First-principles data

When Co₃PtPd₈Ni₄ in R3m is calculated with MACE-MPA-0 (machine-learned potential) (remark: doubtful: the cell and its end members may not have kept one structure), the energy of mixing from CoPd2Ni and PtPd2Ni in the R3m structure is 1.598 meV/atom. We ran EAM (force field) on CoPt3Pd8Ni4 in R3m (remark: doubtful: the cell and its end members may not have kept one structure) and found that its energy of mixing from CoPd2Ni and PtPd2Ni in the R3m structure is -1.587 meV/atom.